Computed values

1. NO(ads) on NiSi(111), mixed Ni–Si termination, supercell area of 1.16 nm²: rev-vdW-DF2 (remark: not checked against measurements; the surface itself rearranges; at best metastable in rev-vdW-DF2) average adsorption energy per adsorbate at a coverage of 10.4 nm⁻² (negative if bound) -1.83 eV
2. Pt(111) slab with a PF3 adsorbate layer, supercell area of 1.29 nm²: RPBE//rev-vdW-DF2 (remark: a forced packing, past saturation) average adsorption energy per adsorbate at a coverage of 6.2 nm⁻² (negative if bound) -0.10 eV, average adsorption energy per adsorbate at a coverage of 7.0 nm⁻² (negative if bound) 0.31 eV
3. NH3 overlayer on tetragonal MoSi2(110) (mixed Mo/Si termination), supercell area of 1.25 nm²: rev-vdW-DF2 (remark: not checked against measurements; a forced packing, past saturation; the program warned about an electronic state) average adsorption energy per adsorbate at a coverage of 6.4 nm⁻² (negative if bound) -0.73 eV, average adsorption energy per adsorbate at a coverage of 7.2 nm⁻² (negative if bound) -0.61 eV
4. an adlayer of N(CH3)3 on Al-terminated Ni2Al3(10-11), 1.21 nm² cell: optB88-vdW//rev-vdW-DF2 (remark: not checked against measurements) average adsorption energy per adsorbate at a coverage of 0.8 nm⁻² (negative if bound) -1.15 eV, average adsorption energy per adsorbate at a coverage of 1.7 nm⁻² (negative if bound) -1.09 eV, average adsorption energy per adsorbate at a coverage of 2.5 nm⁻² (negative if bound) -1.05 eV
5. Ir(211) slab with a C2H4 adsorbate layer, supercell area of 1.09 nm²: RPBE//rev-vdW-DF2 average adsorption energy per adsorbate at a coverage of 0.9 nm⁻² (negative if bound) -1.32 eV, average adsorption energy per adsorbate at a coverage of 1.8 nm⁻² (negative if bound) -1.31 eV, average adsorption energy per adsorbate at a coverage of 2.7 nm⁻² (negative if bound) -1.30 eV, average adsorption energy per adsorbate at a coverage of 3.7 nm⁻² (negative if bound) -1.10 eV, average adsorption energy per adsorbate at a coverage of 5.5 nm⁻² (negative if bound) -0.65 eV, average adsorption energy per adsorbate at a coverage of 6.4 nm⁻² (negative if bound) -0.33 eV
6. CH3(ads) on IrAl(110), mixed Al–Ir termination, supercell area of 1.02 nm²: optB88-vdW//rev-vdW-DF2 (remark: not checked against measurements; the surface itself rearranges; at best metastable in rev-vdW-DF2; a forced packing, past saturation) average adsorption energy per adsorbate at a coverage of 13.7 nm⁻² (negative if bound) -0.92 eV
7. AlF(ads) on CoAl(110), mixed Al–Co termination, supercell area of 0.91 nm²: rev-vdW-DF2 (remark: not checked against measurements; the surface itself rearranges) average adsorption energy per adsorbate at a coverage of 15.4 nm⁻² (negative if bound) -1.95 eV
8. an adlayer of NO on Si-terminated CoSi2(111), 1.12 nm² cell: r2SCAN+rVV10//rev-vdW-DF2 (remark: not checked against measurements; at best metastable in rev-vdW-DF2; a forced packing, past saturation) average adsorption energy per adsorbate at a coverage of 12.6 nm⁻² (negative if bound) -1.14 eV